Simulation summary

formula  system  method  remark  weakest principal silicon-29 hyperfine coupling [MHz]  ²⁹Si A-tensor principal component of second-largest magnitude [MHz]  silicon-29 hyperfine interaction along the principal axis of strongest coupling [MHz]
elemental silicon  Nᵢ–Sn_Si complex, charge 0, spin 1/2, about Cs symmetry, nucleus: Si with 3 Si at 2.34 to 2.37 Å and 1 Sn at 2.64 Å, 5.77 Å from the atom with the most spin  HSE06  sensitive to the k-mesh; the isotropic part lacks core polarization  -88.7  -89.3  -115